1. In₄GaAs₂Sb₃ in I4̄m2, neutral Ga_{In} defect (next to 4 Sb), 30-atom cell: r²SCAN mean outward shift of the defect site's first shell of neighbours -0.138 Å, largest shift of a host atom 0.140 Å
2. Y₂Ag₂ZrTiS₈ in C2/m: vdW-DF hole mass (harmonic mean over directions) 0.376 m_e
3. In₃Ga₂Al₃As₈ in Cm, neutral Va_{Al} defect (site 3 of 3), 48-atom cell: LDA theoretical gap between filled and empty levels 0.000 eV
4. Hf₃InN₂ in P6₃/mmc, Ga_{In} defect, 1 in 6: r²SCAN lattice constant a 3.197 Å, lattice constant c 20.12 Å, mean distance from the doped site to its 12 nearest neighbours 3.096 Å, change in volume per atom -0.935 %